formula, symmetry, case, theory, remark, result
hexagonal indium nitride, -, "neutral hydrogen interstitial, supercell of 36 atoms", DFT-PBE, -, calculated ε(lowest unoccupied) − ε(highest occupied) 0.000 eV
tetrataenite (FeNi), -, "(110) surface plane, film thickness 5.3 Å", DFT-PBE, -, nearest-neighbor distance averaged over all atoms 2.477 Å; film thickness measured between the outermost atomic centers 3.503 Å; shortest interatomic distance 2.466 Å
InGaAlAs3, Pmm2, -, DFT-PBEsol, -, calculated width of the largest electronic gap close to EF 0.439 eV; calculated ε(lowest unoccupied) − ε(highest occupied) 0.439 eV
rhombohedral ordered GaP0.2Sb0.8, R3m, "germanium-on-gallium substitution (site 3 of 5), x_Ge = 20%", DFT-PBE, -, a-axis lattice constant 4.329 Å; cell parameter along the c axis 53.40 Å; avg. dopant–NN distance (4 neighbors) 2.739 Å; atomic volume change ΔΩ/Ω0 2.630 %
monoclinic Al2ScYN4, P2/m, "zinc-on-aluminum substitution (site 1 of 2), site fraction 1/8", DFT (LDA), doubtful, net spin magnetization integrated over the cell 0.446 μB; largest local magnetic moment (spin contribution) 0.036 μB
cotunnite (lead chloride), Pnma, "(010) surface plane, film thickness 9.0 Å", HSE06@PBE, -, E_vac − E_VBM 7.71 eV
WMoS2Se2, Cm, "sheet, 2 layers", DFT (r2SCAN), doubtful, E_vac − E_VBM 5.26 eV
tetragonal ordered YSc0.5In0.5N2, I-4m2, "(100) surface plane, film thickness 9.6 Å", DFT (LDA), doubtful: it includes the strain energy of another functional's geometry, E_surf 1.17 J m⁻²